amorphous InGaZnO4 with a low mass density of 4.75 g cm⁻³, Zn atom (bonded to 4 O; 3.60 Å from the defect) at an O vacancy (charge +2; the missing O was bonded to 1 In and 2 Ga; nearest metals Ga at 1.9 Å, Ga at 2.0 Å, In at 2.4 Å, Ga at 3.3 Å and Ga at 3.5 Å) by LAK on r2SCAN geometries (remark: such values missed their lab check; a learned potential made the glass; the sign means little, as η is near 1) → QCC C_Q for Zn-67 -26.3 MHz